glassy InGaZnO₄, O atom (bonded to 1 In, 1 Ga and 2 Zn; 3.04 Å from the defect) at interstitial H (charge -1; as H on metal; nearest metals Zn at 1.6 Å, Zn at 1.7 Å, In at 3.2 Å, In at 3.2 Å and Ga at 3.3 Å) by r2SCAN (remark: not checked against measurements; a learned potential made the glass; usually not the lowest form at this charge; without the cell's charged background, about 0.2 eV higher per unit of positive charge; with the core hole its sign may differ) → initial-state O 1s core-level shift (CLS) from the mean O binding energy in the defect-free film -0.78 eV, initial-state ΔBE(O 1s) vs. the same atom without the defect 0.00 eV
iridium (111) surface with adsorbed C₂H₄, cell cross-section 1.03 nm^2 by rev-vdW-DF2 → work function at a coverage of 3.9 per nm² 4.64 eV, mean Bader charge per adsorbate at 3.9 per nm² -0.17 e, work function at a coverage of 4.8 per nm² 4.45 eV, mean Bader charge per adsorbate at 4.8 per nm² -0.17 e, work function at a coverage of 5.8 per nm² 4.48 eV, mean Bader charge per adsorbate at 5.8 per nm² -0.21 e
InAs (F-43m), interstitial sodium at an intrinsic stacking fault on the (111) plane, charge state +1 by r2SCAN (VASP) (remark: not checked against measurements; uncertain by about 0.005 eV from the potential step across the fault) → minimum segregation energy over sites in the planar fault, for the side of the polar fault on which the defect has the lower energy, negative if bound to the fault -0.254 eV
gaseous TiEt, name: ethyltitanium by ωB97X-D3(BJ) → net Hirshfeld charge on the Ti atom 0.26 e, ethyl ligand charge (Hirshfeld) -0.27 e, Hirshfeld spin density on Ti 2.94, Hirshfeld spin pop. on Et 0.06
clean NiSi(010) (Pnma setting, b the shortest axis), surface Si atom (bonded to 4 Ni and Si, and to N of the adsorbate; level with the adsorbate-free surface's top heavy atom) beside intact adsorbed N2O, at a coverage of 0.89/nm² by r2SCAN on r2SCAN+rVV10 geometries (remark: the thin slab distorts; the surface is metastable, as it has a lower form; at best metastable, as a reacted form is lower; a bond of the surface opens) → atoms-in-molecules (AIM) charge on Si in the ground state 0.91 e, Bader charge on Si in the core-hole state, including the charge of the hole 0.17 e
(Ga, Sc)-codoped ZrO₂ in the antipolar Pbca structure (3.12% and 3.12% cation substitution, respectively, with compensating vacancies at 1.56% of O sites), unstressed, disorder represented by a single Zr₃₀GaScO₆₃ quasirandom cell by r2SCAN (remark: not checked against measurements) → shortest pseudocubic lattice parameter 5.042 angstrom, intermediate edge length of the pseudocubic cell 5.099 angstrom, length of the longest pseudocubic cell edge 5.255 angstrom
m-ZrO₂, pair made of a H interstitial defect and a Si-for-Zr substitution, charge -1, atom: O with 1 Si at 1.63 Å and 2 Zr at 2.12 to 2.22 Å, 1.6 Å from the defect by r2SCAN → QTAIM atomic charge of O in the ground state -1.51 e, change in O Bader charge relative to the perfect crystal -0.21 e
amorphous SiO₂ surface with an F coverage of 4.1 nm⁻², reaction Si* + F* + SiI4(g) → SiI* + SiFI3(g) at a top Si atom (originally bonded to 3 O and 1 F), 1.45 nm^2 surface supercell by RPBE//r2SCAN+rVV10 (remark: not checked against measurements; one patch of a glass that a learned potential made) → reaction energy of the ligand's uptake 0.25 eV
H atom transfer from adsorbed CH₃NH₂ to the Si-terminated Mo₃Si(110) surface, leaving CH₂NH₂* by RPBE//rev-vdW-DF2 → transition-state energy relative to the adsorbed reactant 1.63 eV, apparent activation energy relative to the gas-phase reactant 1.01 eV
amorphous phase of In-Ga-Zn-O with 4:2:3 cation stoichiometry, O atom (neighbours Ga at 1.89 Å (which has 5 O), In at 2.08 Å (6 O), In at 2.12 Å (6 O); 2.73 Å from the defect) at interstitial H (charge -1; as H on metal; nearest metals In at 1.7 Å, In at 2.4 Å, In at 3.1 Å, Zn at 3.3 Å and Zn at 3.6 Å) by HSE06 ΔSCF on r2SCAN geometries (remark: not checked against measurements; a learned potential made the glass; usually not the lowest form at this charge; without the cell's charged background, about 0.2 eV higher per unit of positive charge) → O 1s chemical shift in binding energy, referenced to the average of all O sites in the defect-free film -0.30 eV
cubic Y₂O₃ (Ia-3), Ta-for-Y substitution, substitutional on Wyckoff letter d (multiplicity 24), surrounded by 6 oxygen atoms averaging 2.28 Å away by r2SCAN with HSE06 band edges (remark: spin-orbit coupling matters here, and is left out; less sure for a partly filled d or f shell; the carriers may be the host's own; a charge may not be stable; the host's gap may be too narrow) → ε(0/-) − Ev 5.15 eV, Ec − ε(0/-) 0.51 eV
gaseous ZnEt2(OH2), name: aquadiethylzinc by binary-encounter-Bethe (BEB) theory on Hartree-Fock orbitals with an ωB97M-V threshold (remark: not checked against measurements) → total ionisation cross section σ_ion for 10 eV electrons 0.350 Å², total ionisation cross section σ_ion for 12 eV electrons 0.945 Å², total ionisation cross section σ_ion for 15 eV electrons 2.44 Å², total ionisation cross section σ_ion for 20 eV electrons 5.92 Å², total ionisation cross section σ_ion for 30 eV electrons 11.2 Å², total ionisation cross section σ_ion for 50 eV electrons 15.6 Å²
a-SiCN:H (21 at.% H, Si₄₆N₃₂C₂₆H₂₈), reaction Si-C + HF → Si-F + H-C of one molecule with one Si-C bond, cleavage of one 2.03 Å bond chosen for a low-lying transition state, between an attacked Si bonded to 2 N and 2 C and a leaving C bonded to 4 Si at 112°, 121° and 131° to the cleaved bond by rev-vdW-DF2 on r2SCAN+rVV10 geometries (remark: not checked against measurements; the glass is a bond-switching model; this glass's gap and easiest reactions may be those of defects) → pre-reactive complex energy relative to the separated reactants (free molecule and empty glass) 0.00 eV
polar orthorhombic (Pca21) HfO2, (111) film at -3% biaxial strain by r2SCAN (remark: not checked against measurements) → orientationally averaged static dielectric constant, clamped cell 20.3, ε⊥ (static, normal to the film plane, fixed strain) 22.3, tr(ε∞)/3 4.73, static k value along the long a-axis at fixed strain 17.9, static dielectric constant along b at fixed strain 21.5, static dielectric constant parallel to the polarization axis c at constant strain 21.4
a-Al₂O₃ functionalized with OH at 7.2 groups/nm², surface O atom (bonded to 3 Al; accepting an H bond from O; 2.9 Å below the adsorbate-free surface's top heavy atom) beside intact adsorbed WF6, at a coverage of 0.90/nm² by r2SCAN on r2SCAN+rVV10 geometries (remark: one small patch, and a learned potential made the glass; the surface is metastable, as it has a lower form; a bond of the surface opens) → atoms-in-molecules (AIM) charge on O in the ground state -1.63 e, Bader charge on O in the core-hole state, including the charge of the hole -0.93 e
clean ruthenium (0001) surface, reaction Ru(dmbd)(CO)3 → Ru(dmbd)(CO)2* + CO* (Ru(dmbd)(CO)3 = tricarbonyl(2,3-dimethylbutadiene)ruthenium) at a full inhibitor layer of bis(dimethylamino)dimethylsilane (bound by SiMe2(NMe2)2 → SiC6H17N2* + ½ H2; 1.9 per nm²), 10 Pa gas pressure, 1.57 nm² cell by transition-state theory on optB88-vdW//r2SCAN+rVV10 (remark: not checked against measurements; from a constrained structure, not a true saddle; the inhibitors move aside, over an unknown barrier; the top may be a constrained point on the way into the layer; with estimated vibrations) → log10 of the net rate per site in s⁻¹ at 150 °C, ignoring competing reactions -11.2, log10 of the net rate per site in s⁻¹ at 250 °C, ignoring competing reactions -9.5, log10 of the net rate per site in s⁻¹ at 350 °C, ignoring competing reactions -8.4
clean copper (111) surface, reaction Hf(NEtMe)4 → Hf(NEtMe)3* + NEtMe* (Hf(NEtMe)4 = tetrakis(ethylmethylamido)hafnium) at a full inhibitor layer of acetylacetone (enol) (bound by Hacac → C5H7O2* + ½ H2; 2.7 per nm²), 10 Pa gas pressure, 1.48 nm² cell by transition-state theory on rev-vdW-DF2//r2SCAN+rVV10 (remark: not checked against measurements; a product has no bond to the surface, and might desorb; from a constrained structure, not a true saddle; includes a rearrangement of the surface; the inhibitors move aside, over an unknown barrier; the top may be a constrained point on the way into the layer; with estimated vibrations) → log10 of the backward rate constant (s⁻¹) at 250 °C -3.0
Ne + Ga system (two neutral atoms in free space), lowest-energy electronic solution found, classical scattering integral over the repulsive part of the pair potential, energy as ECM by scalar-relativistic r2SCAN (remark: not checked against measurements) → diffusion cross-section Q⁽¹⁾ at E = 100 eV 2.69 Å², diffusion cross-section Q⁽¹⁾ at E = 300 eV 1.59 Å², diffusion cross-section Q⁽¹⁾ at E = 1000 eV 0.744 Å², diffusion cross-section Q⁽¹⁾ at E = 3000 eV 0.339 Å²
wurtzite Al₀.₇₅Sc₀.₂₅N doped with 8.33% Y on the cation sites, film orientation (0001), -1% biaxial strain, single quasi-random Al₃₂Sc₁₂Y₄N₄₈ supercell, lowest unconstrained path located for switching 48 formula units by PBEsol (remark: not checked against measurements) → polarisation switching barrier 63.2 meV per formula unit
P42/nmc Hf₀.₅Zr₀.₅O₂ containing 6.25 cation% Sn and non-compensating O vacancies on 1.56% of the O sublattice, unstressed, disorder represented by a single Hf₁₅Zr₁₅Sn₂O₆₃ quasirandom cell by r2SCAN+rVV10 (remark: not checked against measurements) → tr(ε∞)/3 4.98
PtAl2 (Fm-3m), N trapped at a vacancy of Al, N next to 4 Al, one Pt atom moved from its own site to a site of Al, including the vacancy's formation, N taken from NH3 with release of H2, removed Al referred to the pure element by PBEsol on rescaled r2SCAN geometries (remark: not checked against measurements) → energy of solution ΔE_sol (ZPE not included) 3.69 eV, zero-point-corrected dissolution energy (zero-point term from r²SCAN) 3.26 eV
pristine Ru(0001) against a methylated amorphous SiO₂ model of SiOCH bearing 2.8 Si-CH₃ and 1.4 OH groups per nm², initial uptake of bis(ethylcyclopentadienyl)ruthenium after the inhibitor N,N-dimethylaniline (100 Pa; a layer with a one-molecule gap in each cell wherever it stays), precursor pressure of 10 Pa by transition-state theory on rev-vdW-DF2//r2SCAN+rVV10 (no better than guessing on published processes) (remark: this method missed its lab check on sticking probabilities; first steps on ideal surfaces, not a film's selectivity; one patch of a glass that a learned potential made; the limits are for a further step that takes 1 s or no time; the slab may have a lower form; this approach missed its lab check on selectivity; uptake on Ru(0001) is rough; uptake on SiOCH may be too high) → lower limit of the common logarithm of the Ru(0001)-to-SiOCH uptake-rate ratio at 150 °C 19.1, orders of magnitude by which uptake on Ru(0001) is faster than on SiOCH at 150 °C, upper limit 22.0
gaseous Ir(C5Me5)(C2H4)⁺, doublet, cation of: (ethylene)(pentamethylcyclopentadienyl)iridium by ωB97X-D3(BJ) → shortest centre–ligand Ir–C bond distance 2.100 angstrom, longest Ir(center)–C(ligand) distance 2.219 angstrom, C2H4-Ir-C5Me5 angle 148 degrees
gaseous zirconium tetrabromide (ZrBr4), Zr atom (bonded to 4 Br), molecule in isolation by RPBE ΔSCF on r2SCAN+rVV10 geometries (remark: its lab check passed, but lacked some of these elements; its calibration, in a metal, may not carry over; less sure for a transition metal in a compound) → zirconium 3d5/2 ionisation energy referred to the vacuum level and calibrated against one measured line 188.39 eV
gaseous In(CH2SiMe3)Cl2⁺, doublet, cation of: dichloro(trimethylsilylmethyl)indium by ωB97X-D3(BJ) → energy of zero-point vibrations 3.782 eV
amorphous phase of In-Ga-Zn-O with 4:1:1 cation stoichiometry, O atom (bonded to 3 In and 1 Ga; 2.90 Å from the defect) at interstitial H (charge -1; as H on metal; nearest metals In at 1.9 Å, In at 2.2 Å, In at 2.5 Å, In at 2.6 Å and Zn at 3.2 Å) by r2SCAN (remark: such values missed their lab check; a learned potential made the glass; usually not the lowest form at this charge; includes a lasting rearrangement of the glass) → ¹⁷O NMR quadrupolar coupling parameter C_Q -3.15 MHz, quadrupolar asymmetry parameter ηQ 0.81
interstitial O in a stack of amorphous Ta2O5 between TiN(001) electrodes, 2.2 Å inside the electrode from interface 1, 8.6×10¹³ per cm² by HSE06 (remark: one site in one model; the defect moves or rebonds away from this site; not checked against measurements) → E_f(EF,electrode) relative to molecular O₂ 0.88 eV
amorphous ternary oxide containing indium and gallium in a mole ratio of 1 to 5, In atom (bonded to 6 O; 3.13 Å from the defect) at interstitial H (charge -1; as H on metal; nearest metals Ga at 1.6 Å, Ga at 2.0 Å, Ga at 2.4 Å, In at 3.1 Å and Ga at 3.2 Å) by r2SCAN (remark: not checked against measurements; a learned potential made the glass; usually not the lowest form at this charge; without the cell's charged background, about 0.2 eV higher per unit of positive charge; with the core hole its sign may differ) → initial-state In 1s core-level shift (CLS) from the mean In binding energy in the defect-free film -0.75 eV, initial-state ΔBE(In 1s) vs. the same atom without the defect -0.65 eV
Ni3Al (Pm-3m), H migration by the interstitial mechanism, no tunneling, under 1 bar of H2, as if the solution stayed dilute and no compound formed by RPBE + harmonic transition-state theory on rescaled r2SCAN geometries and vibrations (remark: not checked against measurements; run without spin, though r2SCAN would give the crystal moments; beyond the dilute limit, so only a formal value) → log10 P (permeability in atoms/m/s, T = 100 °C) 8.8, log10 P (permeability in atoms/m/s, T = 400 °C) 13.7
amorphous phase of In-Ga-Zn-O with 1:2:1 cation stoichiometry, O atom (of a hydroxyl; neighbours In at 2.06 Å (which has 6 O), In at 2.17 Å (6 O); H at 0.985 Å; 0.98 Å from the defect) at interstitial H (charge -1; as a hydroxyl; nearest metals In at 2.5 Å, In at 2.6 Å, In at 2.6 Å, Ga at 2.9 Å and In at 3.0 Å) by LAK ΔSCF on r2SCAN geometries (remark: a learned potential made the glass; it may ionize in a larger cell; metals trap two of the electrons, and in HSE06 such forms are almost never as stable as charge +1; includes a lasting rearrangement of the glass; without the cell's charged background, about 0.2 eV higher per unit of positive charge) → O 1s chemical shift in binding energy, referenced to the average of all O sites in the defect-free film 0.70 eV
t-Hf₀.₅Zr₀.₅O₂ (112) slab in vacuum (P42/nmc, 7 cation layers), 3.6 x 3.6 x 5.2 Å reference cell for hkl, interleaved Hf and Zr planes, uncovered surfaces by r2SCAN+rVV10 (remark: not checked against measurements; the film left that phase as it relaxed, and what it became depends on the search) → eff. coordination no., cation layer 1 from the surface, avg. of both faces 5.2, eff. coordination no., cation layer 2 from the surface, avg. of both faces 5.8, eff. coordination no., cation layer 3 from the surface, avg. of both faces 6.6, eff. coordination no., cation layer 4 from the surface, avg. of both faces 6.2
GaN (P6₃mc), ordered alloy with silicon at a site fraction x = 1/8 on the nitrogen sublattice, wurtzite-type, uncharged Ga₈N₇Si cell in space group P3m1, [0001] tensile loading with all other stresses relaxed to zero by r2SCAN → ε_trans along [2-1-10] at ε_axial = +1% -0.2 %, ε_trans along [2-1-10] at ε_axial = +2.5% -0.5 %, ε_trans along [2-1-10] at ε_axial = +5% -0.9 %, ε_trans along [2-1-10] at ε_axial = +7.5% -1.2 %, ε_trans along [2-1-10] at ε_axial = +8.8% -1.3 %, ε_trans along [2-1-10] at ε_axial = +9.6% -1.4 %